Formula, System, Theory, Remark, "ΔG‡(25 °C, largest rise from reactants or any earlier minimum) [kJ mol⁻¹]", log10 of the per-bond transition state theory rate in s⁻¹ at 25 °C with 1 M preformed etchant complex
aqueous cleavage of the Si-H bond of SiH(SiH3)2-H (a cluster model of silicon) by HF with H3O⁺, "with 3 extra waters treated explicitly, 1 mol L⁻¹ preassembled etchant, direct pathway involving no adduct", r2SCAN-D4/SMD//B3LYP-D4, this method missed its lab check, 91.4, -3.2